First-principles data

orthorhombic FeKO2 [Pna2_1, orthorhombic] was studied in r2SCAN+U, with HSE06's ε∞, where its static k value equals 7.9.
the (110) tetragonal Sn2Au2Sr surface [P4/nmm, tetragonal] was studied in DFT (r2SCAN), where its work function φ equals 3.69 eV.
Within DFT (r2SCAN), hexagonal GaZnDy [P-6m2, hexagonal] is found to have an atomic volume of 19.7 Å^3/atom.
Within DFT (r2SCAN), the (0001) hexagonal Tc3MoSc2 surface [P6_3/mmc, hexagonal] is found to have a surface energy of 2.36 J/m².
Within DD-r2SCANH with spin-orbit coupling, rhombohedral NaCs2As3O9 [R3, rhombohedral] is found to have a calculated electronic band gap of 7.66 eV.
Within DFT (r2SCAN), rhombohedral Ta3Ti3N7 [R3, rhombohedral] is found to have an avg. imaginary dielectric constant from band-to-band transitions (800–2500 nm) of 58.0, an average C_abs/V of a small sphere in water (λ = 700–1350 nm) of 3.0 μm² per μm³ and an average C_abs/V of a small sphere in water (λ = 400–700 nm) of 31.7 μm² per μm³.
Within hybrid DFT (HSE06), cubic Mg7Si2Bi2 [Fd-3m, cubic] is found to have a calculated E_g (direct) of 0.30 eV.
Within DD-r2SCANH with spin-orbit coupling, As4S5 [P21/m] is found to have a calculated electronic band gap of 2.93 eV.
Within AMSET without the carriers' screening of phonons (r2SCAN's bands fitted to HSE06's, with spin-orbit coupling), triclinic MoLiO2 [P-1, triclinic] is found to have an AMSET-calculated electron mobility μ_e at 900 K of 2 cm² V⁻¹ s⁻¹, an AMSET-calculated power factor (PF) at 900 K, maximised over electron concentration of 11.4 μW/(cm K²), a Seebeck coefficient calculated with AMSET at 900 K and an electron concentration of 10¹⁹ cm⁻³ of -563 μV K⁻¹, a peak n-type ZT at 900 K with an assumed lattice thermal conductivity of 0.73, an electron drift mobility along the second-best axis at T = 900 K from AMSET of 0.0 cm² V⁻¹ s⁻¹ and an intrinsic electron–polar-phonon scattering rate at 900 K of 415.6 per ps.
Within DFT (r2SCAN), rhombohedral Sn4NaAs3 [R-3m, rhombohedral] is found to have a shear modulus of 24 GPa and an elastic modulus of 59 GPa.
Within DFT (r2SCAN), cubic Ta3HfC4 [Pm-3m, cubic] is found to have a formation energy of -0.80 eV/atom.
trigonal NbMgTe2Cl [P3m1, trigonal] was studied in HSE06+D3, where its atomic volume equals 22.8 Å^3/atom.
Within DFT (r2SCAN), the (103) tetragonal YBa2O4 surface [I4/mmm, tetragonal] (another cut) is found to have a surface energy of 0.88 J/m².
Within DFT (r2SCAN), monoclinic BiTl [P2_1/m, monoclinic] is found to have a shear modulus of 9 GPa and an elastic modulus of 24 GPa.
Al2CrTi2O8 [Pc] was studied in r2SCAN+U (remark: the magnetic order is undecided), where its max. atomic moment equals 2.41 Bohr magnetons, its μ_0M_s equals 0.19 T and its energy of the lowest non-ferromagnetic order relative to the ferromagnetic state equals -2 meV per magnetic atom.
the (10-11) hexagonal AlV3Zr2 surface [P6_3/mmc, hexagonal] was studied in DFT (r2SCAN), where its surface energy equals 2.04 J/m².